First-principles data

formula & case & method & remark & Arrhenius activation energy of desorption of the gaseous product (250 °C) [eV] & log10 of the prefactor of desorption of the gaseous product in s⁻¹ (250 °C) & log10 of the rate constant of desorption of the gaseous product in s⁻¹ (250 °C) \\
\hline
amorphous SiO2 with 4.1 OH per nm² & reaction O-H* + Ru(EtCp)2 → O-Ru(EtCp)* + EtCpH (Ru(EtCp)2 = bis(ethylcyclopentadienyl)ruthenium) at a full inhibitor layer of butyltrihydroxysilane (bound by Si(nBu)(OH)3 + H* → SiC4H11O2* + H2O; 2.8 per nm²), less one molecule per cell,, 1.45 nm² cell, gas at 10 Pa & transition-state theory on r2SCAN+rVV10 & not checked against measurements; one patch of a glass that a learned potential made; the separated products may be too high; the slab has a lower form; with estimated vibrations & 1.00 & 17.7 & 8.1 \\